Simulation summary

- unsupported (010) nanosheet comprising 6 cationic layers of orthorhombic Pca21-ZrO₂, unpassivated film, in-plane lattice biaxially strained by +3%, c is the polar axis: r2SCAN+rVV10 (remark: not checked against measurements; it may have no barrier to the lower form; only metastable) mean bond length of O bound to 2 cations (at the surface) 1.98 Å, mean Bader charge of O bound to 2 cations (at the surface) -1.21 e, mean bond length of O bound to 4 cations (at the surface) 2.27 Å, mean Bader charge of O bound to 4 cations (at the surface) -1.38 e
- unsupported (001) nanosheet comprising 12 cationic layers of orthorhombic Pca21-HfO₂, polar along c, added OH⁻/H⁺ ion pairs at 1 per 26 Å² cell, anion on the positive face and cation on the negative: r2SCAN+rVV10 (remark: not checked against measurements) mean bond length of O bound to 2 cations (at the polarization's negative face) 2.00 Å, mean Bader charge of O bound to 2 cations (at the polarization's negative face) -1.25 e, mean bond length of O bound to 3 cations (at the polarization's negative face) 2.16 Å, mean Bader charge of O bound to 3 cations (at the polarization's negative face) -1.35 e, mean bond length of OH bound to 2 cations (at the polarization's negative face) 2.16 Å, mean Bader charge of OH bound to 2 cations (at the polarization's negative face) -0.67 e
- a free-standing (110) film of 2 cation layers cut from tetragonal (P42/nmc) Hf0.5Zr0.5O2, indexed on a 3.6 × 3.6 × 5.2 Å cell, Hf and Zr in alternate planes, in-plane lattice relaxed, with areas as cut, bare, held to its symmetry: r2SCAN+rVV10 (remark: not checked against measurements; the film left that phase as it relaxed, and what it became depends on the search) mean bond length of O bound to 2 cations (at the surface) 2.05 Å, mean Bader charge of O bound to 2 cations (at the surface) -1.25 e